compound, space group, system, functional, average bond length from Co to its 10 closest atoms [angstrom]
intermetallic CoRhIn4, #47, "m/n superlattice, m = 2, n = 2", DFT-r2SCAN, 2.736